DFT results

With GGA-PBEsol, we obtain for Rh(100) surface a work function of 5.24 eV. With r²SCAN on HSE06 geometries, we obtain for the C_N-V_N associate in w-AlN (charge +1, spin 1/2, about Cs symmetry, nucleus: C with 4 Al at 1.85 to 1.99 Å, part of the defect, 4.44 Å from the atom with the most spin) a net spin on the atom (in its Voronoi cell) of 0.127 electrons. Calculations on the reaction Si-O + NH3 → Si-NH2 + H-O of one molecule with one Si-O bond in amorphous phosphosilicate with a 1:8 phosphorus-to-silicon atom ratio (represented by Si₃₂P₄O₇₄) (at one 1.63 Å bond picked for a low transition state and for a low product, with the attacked Si bonded to 4 O, and the leaving O to 1 P and 1 Si at an angle of 155° to the bond) with transition-state theory on r²SCAN+rVV10 (remark: not checked against measurements; the glass is a bond-switching model; a higher saddle may lie on the way; no tunnelling or back reaction) yield a log10 of the prefactor in s⁻¹ (including the zero-point term, 900 °C) of 13.2. Calculations on Sn substituting for Si at the (011) twin boundary in C54 TiSi₂ (solute coverage 0.88 nm⁻², axes a < b < c) with GGA-PBEsol (remark: not checked against measurements) yield a segregation energy from the same sort of site in bulk TiSi2 (negative if bound) (most stable site) of -0.12 eV.